Computed values

MnHfSnO6 in P42nm, at 300 K | r2SCAN+U | percentage ratio of third-order to harmonic forces under classical thermal sampling 14 | percent of heat-carrying phonon scattering due to four-phonon processes 3 | percentage of lattice thermal conductivity from wave-like tunnelling 3
Ca2Pd3O8 in R-3m, at 300 K | r2SCAN | percentage ratio of third-order to harmonic forces under classical thermal sampling 14 | percent of heat-carrying phonon scattering due to four-phonon processes 3 | percentage of lattice thermal conductivity from wave-like tunnelling 1
RbSbO2 in C2/c, at 300 K | r2SCAN | percentage ratio of third-order to harmonic forces under classical thermal sampling 18 | percent of heat-carrying phonon scattering due to four-phonon processes 19 | percentage of lattice thermal conductivity from wave-like tunnelling 9
tetragonal ThNBr in P4/nmm, at 300 kelvin | r2SCAN+rVV10 | percentage ratio of third-order to harmonic forces under classical thermal sampling 11 | percent of heat-carrying phonon scattering due to four-phonon processes 10 | percentage of lattice thermal conductivity from wave-like tunnelling 1